Computed values

When GaCo8 (#139) is calculated with r2SCAN meta-GGA, the density of electronic states g(E) within roughly 0.4 eV on either side of the Fermi level is 0.735 states/eV per atom, the spin polarization around the Fermi energy is -62.35 % and the largest local spin magnetic moment μ_spin is 1.778 μ_B.
When the (11-20) surface plane of CrCsSe2 (#166) (5.8 Å thick layer) is calculated with r2SCAN meta-GGA, the largest local spin magnetic moment μ_spin is 3.250 μ_B.
When the (100) surface plane of AgRbO2 (#15) (9.8 Å thick layer) is calculated with HISS, the E_vac − E_CBM is 4.3 eV.
When VTa3N4 (#187) is calculated with DFT (PBEsol), the elastic stiffness coefficient c44 is 246.9 GPa, the VRH Poisson's ratio is 0.213, the longitudinal sound velocity v_l (polycrystalline) is 7.197 km s⁻¹, the isotropic aggregate V_S is 4.347 km s⁻¹ and the Debye temperature derived from elastic moduli is 661.4 K.